When the gas-phase insertion SiF4 + GeH2 → GeH2FSiF3 is calculated with transition-state theory with Eckart tunneling on PW6B95-D3(BJ)//ωB97X-D3(BJ) (remark: the same calculation in ωB97M-V missed its lab check on rates; may be far slower at low pressure), the log10 of the rate constant in cm³ molecule⁻¹ s⁻¹ (100 °C, high-pressure limit) is -18.5, the log10 of the rate constant in cm³ molecule⁻¹ s⁻¹ (200 °C, high-pressure limit) is -17.3, the log10 of the rate constant in cm³ molecule⁻¹ s⁻¹ (300 °C, high-pressure limit) is -16.5 and the log10 of the rate constant in cm³ molecule⁻¹ s⁻¹ (400 °C, high-pressure limit) is -15.9. When the ligand-exchange pathway from SiH2ClCH3 + Al(CH3)3 to SiH2(CH3)2 + Al(CH3)2Cl in the gas phase is calculated with transition-state theory with Eckart tunneling on r²SCAN-D4//ωB97X-D3(BJ) (remark: not checked against measurements), the log10 of the rate constant in cm³ molecule⁻¹ s⁻¹ (100 °C, high-pressure limit) is -25.4, the log10 of the rate constant in cm³ molecule⁻¹ s⁻¹ (200 °C, high-pressure limit) is -23.2, the log10 of the rate constant in cm³ molecule⁻¹ s⁻¹ (300 °C, high-pressure limit) is -21.8 and the log10 of the rate constant in cm³ molecule⁻¹ s⁻¹ (400 °C, high-pressure limit) is -20.7.